HSE06 on r2SCAN geometries run on InGaZnO4 (R3m) with Hf on 11.1% of the Zn sites (1.4×10²¹ cm⁻³), crystal with Ga and Zn in separate layers, periodic array of neutral dopants, at the undoped r2SCAN lattice, no spin-orbit coupling (remark: this method missed its lab check) finished: calculated Δ(EC − EV) of the pristine host with the same density n of jellium-compensated electrons = -0.200 eV, blue shift of the absorption edge of the undoped host at the same electron concentration in jellium = 1.808 eV, Drude effective mass of the pure host with as many conduction electrons on a homogeneous positive background = 0.593 m₀, bare plasma frequency ωp of the dopant-free host with equally many electrons in jellium = 2.52 eV
scalar-relativistic Hartree-Fock run on isolated system of one neutral gallium atom and one neutral selenium atom, most stable electronic state found, E = 0 for the dissociated atoms (remark: not checked against measurements) finished: interatomic potential energy U(r) at r = 2 Å = -1.270 eV
HSE06 on r2SCAN geometries run on amorphous ternary oxide containing indium and gallium in a mole ratio of 1 to 1, In atom (bonded to 5 O; 3.44 Å from the defect) at an O vacancy holding one H (charge -1; as H on metal; the missing O was bonded to 3 In; nearest metals In at 1.7 Å, In at 1.9 Å, In at 2.4 Å, Ga at 3.4 Å and In at 3.4 Å) (remark: such values missed their lab check, which had only other elements; a learned potential made the glass; metals trap two of the electrons, and in HSE06 such forms are almost never as stable as charge +1) finished: C_Q(¹¹⁵In) = 341 MHz
PBEsol ΔSCF on r2SCAN+rVV10 geometries run on low-cristobalite SiO2 (101) facet carrying trimethylsilyloxy groups at 2.4/nm² and OH at 2.4/nm², C atom (in C4F6; bonded to 2 C and F) of reacted hexafluorobutadiene (turned into C5H3F6 (with CH3 from the slab, on Si)), adsorbed at a surface density of 0.61 × 10¹⁴ per cm² (remark: not checked against measurements; one of several forms of this termination; other products may be lower) finished: core-level C 1s binding-energy shift (relative to C bonded to 2 C and F in gaseous C4F6) = -1.80 eV